DFT results

Al3CoZr2 in P6_3/mmc, No. 194 was studied in r2SCAN, where its absorption of a small sphere in water (400 to 700 nm) equals 14 μm²/μm³ and its absorption of a small sphere in water (700 to 1350 nm) equals 5.1 μm²/μm³.
Within r2SCAN, CuSeO4 in P-1 is found to have a bulk modulus of 32 GPa.
Within r2SCAN, Sn3Ga2Sr2 in Cmcm, No. 63 is found to have an electrons per atom (filled shells, Ga 4s) of 1.4, a band centre from the Fermi level (filled shells, Ga 4s) of -5.67 eV, an electrons per atom (filled shells, Ga 4p) of 2.0, a band centre from the Fermi level (filled shells, Ga 4p) of -3.44 eV, an electrons per atom (filled shells, Sn 5s) of 1.5 and a band centre from the Fermi level (filled shells, Sn 5s) of -7.27 eV.
UCsOSe2 in P2_1/m, No. 11 was studied in r²SCAN+rVV10, where its nearest neighbours (U–O) equals 1.83 Å, its nearest neighbours (U–Se) equals 2.80 Å and its nearest neighbours (Cs–O) equals 2.96 Å.
Within r²SCAN+rVV10, Si2As2O7 in P-1, No. 2 is found to have an electron mass within layers of 3.1 m_e, an electron density of states mass of 1.9 m_e, an effective density of conduction states at 300 K of 6.5e+19 per cm³, a distance to the next conduction band of 0.13 eV, a hole mass of 7.4 m_e and a hole mass within layers of 8.9 m_e.
Within r2SCAN, CaMg3(CO3)4 in R32 is found to have a hole mass (in the ab plane) of 43 m_e.
Co3Mn4Cr in P4/mmm, No. 123 was studied in r2SCAN, where its site moments (Cr) equals -2.87 μB.
Te3Se in Im-3m, No. 229 was studied in r²SCAN+rVV10, where its electrons per atom (filled shells, Te 5s) equals 1.9, its band centre from the Fermi level (filled shells, Te 5s) equals -11.64 eV, its electrons per atom (filled shells, Te 5p) equals 3.9, its band centre from the Fermi level (filled shells, Te 5p) equals -3.51 eV, its electrons per atom (filled shells, Se 4p) equals 4.3 and its band centre from the Fermi level (filled shells, Se 4p) equals -3.47 eV.